With DFT (r2SCAN), we obtain for U3N5 (C2/m) (remark: the magnetic order is undecided) a net magnetization of 0.38 Bohr magnetons per atom.
With r²SCAN+rVV10, we obtain for Bi2Mg3O7 (P-1) (no spin) a volume of 12.1 A^3/atom.
With rev-vdW-DF2, we obtain for La12Cu5AlSi3Se9S19 (P1) an energy above the convex hull of competing phases of 21 meV atom⁻¹.
Calculations on ZrFe3Si2 (P6/mmm) with DFT (r2SCAN) yield a net magnetization of 0.00 Bohr magnetons per atom.
Calculations on Zn2MoSiN4 (Pm) with DFT (r2SCAN) yield a volumetric mass density of 6.23 g cm⁻³ and an E_coh of 4.67 eV per atom.
With r²SCAN+U, we obtain for KCoPO4·H2O (Pc) a highest magnetic moment on any atom of 2.61 Bohr magnetons, a net magnetization of 0.00 T and an E(lowest non-FM order) − E(FM) of -3 meV per magnetic atom.
With r²SCAN+rVV10, we obtain for Rh2Si2Se (P-1) a net magnetization of 0.00 Bohr magnetons per atom.
With DFT (r2SCAN), we obtain for CsK2Mg4Ga4(NO)F24·H2O (P1) a net magnetization of 0.00 Bohr magnetons per atom.
Calculations on Cu4CrSe5 (P2/m) with r²SCAN+rVV10 yield an E_f of -0.35 eV per atom.
With DFT (r2SCAN), we obtain for In2Si (P21/m) a volume of 24.8 A^3/atom.
With DFT (r2SCAN), we obtain for Hf2ZrWN6 (Pmm2) a volumetric mass density of 10.85 g cm⁻³, an E_coh of 6.74 eV per atom and a N(EF) of 0.087 per eV per atom.
Calculations on RuTa2O7 (P1) with r²SCAN+rVV10 yield a calculated energy band gap of 0.27 eV.
With r²SCAN+U+rVV10, we obtain for SnMo2O6 (P42/mnm) a volume of 11.7 A^3/atom.
Calculations on CaFe12O19 (P63/mmc) with r²SCAN+U yield a volumetric mass density of 4.88 g cm⁻³ and an energy above the convex hull of competing phases of 30 meV atom⁻¹.
Calculations on Ga3WN5 (P21) with DFT (r2SCAN) yield a calculated energy band gap of 2.32 eV.
With r²SCAN+rVV10, we obtain for GeSe3 (Cc) a volumetric mass density of 4.71 g cm⁻³ and an E_coh of 3.24 eV per atom. Measurements on GeSe3 (amorphous) find a density of 4.355 g/cm³ (293 K).
With DFT (r2SCAN), we obtain for Fe2Co2Rh (R-3m) a rigidity modulus of 104 GPa and a modulus of elasticity in tension of 266 GPa.
With DFT (r2SCAN), we obtain for Mn2Co12P7 (P21/m) a volume of 11.0 A^3/atom.
Calculations on Y2NiIr (P21/m) with DFT (r2SCAN) yield a rigidity modulus of 35 GPa and a modulus of elasticity in tension of 93 GPa.
With r²SCAN+U, we obtain for Er8Mn3Mo5O28 (C2) an E_f of -3.00 eV per atom.
Calculations on Cs3(CN)2Cl (P-3m1) with diffusion Monte Carlo on cohesion (with LDA's fixed nodes, against r²SCAN) yield a cohesive energy correction ΔE_coh from diffusion quantum Monte Carlo of 0.07 eV per atom.
Calculations on Te8O17F15 (P-1) with hybrid DFT (HSE06) yield a calculated Eg^dir of 2.91 eV, a volumetric mass density of 4.49 g cm⁻³ and an energy above the convex hull of competing phases of 26 meV atom⁻¹.
Calculations on WMo2N3 (P4/mmm) with DFT (r2SCAN) yield an E_f of -0.46 eV per atom.
With r²SCAN+U, we obtain for Ge3MoO6 (P-1) a volume of 12.8 A^3/atom.